Simulation summary

1. tetragonal FeCo2PtN in P4/mmm, No. 123: DFT (PBEsol) (remark: without LO-TO splitting) highest zone-center phonon 620 cm-1
2. tetragonal Fe4CoPd2Ni in I4/mmm, No. 139: SevenNet-l3i5 (machine-learned potential) (remark: without LO-TO splitting) highest zone-center phonon 229 cm-1
3. tetragonal SrMgAuSi2 in I-4m2, No. 119: DFT (PBEsol) (remark: without LO-TO splitting) highest zone-center phonon 409 cm-1
4. orthorhombic Be2Cd3SSe4 in Imm2, No. 44: DFT (r2SCAN) (remark: without LO-TO splitting) highest zone-center phonon 502 cm-1
5. rhombohedral NiPd3Te6 in R3m, No. 160: MACE-MPA-0 (machine-learned potential) (remark: without LO-TO splitting) highest zone-center phonon 194 cm-1
6. monoclinic Nb2NiAs in P2_1/m, No. 11: DFT (PBEsol) (remark: without LO-TO splitting) highest zone-center phonon 315 cm-1
7. tetragonal LuNb2Al4 in I4/mmm, No. 139: optB88-vdW (remark: without LO-TO splitting) highest zone-center phonon 383 cm-1
8. orthorhombic Be5STe4 in Imm2, No. 44: PET-OMat-S+D3(BJ) (machine-learned potential) (remark: without LO-TO splitting) highest zone-center phonon 569 cm-1
9. BaCaCu2As2 in P-3m1: PET-OMAD-S (machine-learned potential) (remark: without LO-TO splitting) highest zone-center phonon 205 cm-1
10. rhombohedral BaAgBr6 in R-3m, No. 166: PET-MAD-S 1.6 (machine-learned potential) (remark: without LO-TO splitting) highest zone-center phonon 180 cm-1
11. orthorhombic NbB4 in Immm, No. 71: hybrid DFT (HSE06) (remark: without LO-TO splitting) highest zone-center phonon 835 cm-1
12. Au3AsSe4 in P-43m: MACE-MPA-0 (machine-learned potential) (remark: without LO-TO splitting) highest zone-center phonon 165 cm-1
13. trigonal Ac2SiCl2 in P-3m1, No. 164: rev-vdW-DF2 (remark: without LO-TO splitting) highest zone-center phonon 249 cm-1
14. hexagonal MnAl6Pb2 in P-62m, No. 189: hybrid DFT (HSE06) (remark: doubtful; without LO-TO splitting) highest zone-center phonon 314 cm-1
15. trigonal Na2LiCoH6 in P-3m1, No. 164: DFT (r2SCAN) (remark: without LO-TO splitting) highest zone-center phonon 1823 cm-1
16. PuIr3B2 in P6/mmm, +2.4% biaxial strain in the (0001) plane: DFT (PBEsol) (remark: without LO-TO splitting) highest zone-center phonon 644 cm-1
17. rhombohedral In2O6BrCl in R3m, No. 160: DFT (PBEsol) (remark: without LO-TO splitting) highest zone-center phonon 900 cm-1
18. orthorhombic LuCoAl4 in Cmcm, No. 63: PET-OMat-S (machine-learned potential) (remark: without LO-TO splitting) highest zone-center phonon 411 cm-1
19. trigonal MgZnS2 in P3m1, No. 156: DFT (PBEsol) (remark: without LO-TO splitting) highest zone-center phonon 364 cm-1
20. Ca3Sn2O7 in I4/mmm: PET-MAD-S 1.6 (machine-learned potential) (remark: without LO-TO splitting) highest zone-center phonon 774 cm-1
21. CaAgBi2 in P4/nmm: hybrid DFT (HSE06) (remark: without LO-TO splitting) highest zone-center phonon 161 cm-1
22. tetragonal Sc2OsAu in P4/mmm, No. 123: PET-OMat-S (machine-learned potential) (remark: without LO-TO splitting) highest zone-center phonon 297 cm-1
23. orthorhombic Ni3AuCu2In2 in Amm2, No. 38: MACE-MPA-0 (machine-learned potential) (remark: without LO-TO splitting) highest zone-center phonon 199 cm-1
24. rhombohedral C4H6N4O4 in R-3, No. 148, at 6 GPa: r²SCAN+D3(BJ) (remark: without LO-TO splitting) highest zone-center phonon 3537 cm-1
25. PaAsSe in P4/nmm: MACE-MPA-0 (machine-learned potential) (remark: without LO-TO splitting) highest zone-center phonon 167 cm-1
26. trigonal PdPt6Au2In3 in P3m1, No. 156: MACE-MPA-0 (machine-learned potential) (remark: without LO-TO splitting) highest zone-center phonon 162 cm-1
27. tetragonal LaCoAs in I4_1md, No. 109: MACE-MPA-0 (machine-learned potential) (remark: without LO-TO splitting) highest zone-center phonon 208 cm-1
28. orthorhombic Cs3AgGe4 in Pmmn, No. 59: MACE-MPA-0 (machine-learned potential) (remark: without LO-TO splitting) highest zone-center phonon 230 cm-1
29. orthorhombic LiZr4In in Cmmm, No. 65: DFT (PBEsol) (remark: without LO-TO splitting) highest zone-center phonon 362 cm-1
30. Ta3W3Cr2 in Immm: MACE-MPA-0 (machine-learned potential) (remark: without LO-TO splitting) highest zone-center phonon 279 cm-1
31. orthorhombic Ti3MoPb2 in Cmmm, No. 65: DFT (PBEsol) (remark: without LO-TO splitting) highest zone-center phonon 284 cm-1
32. Sn5Se4 in I4/m: SevenNet-0 (machine-learned potential) (remark: without LO-TO splitting) highest zone-center phonon 173 cm-1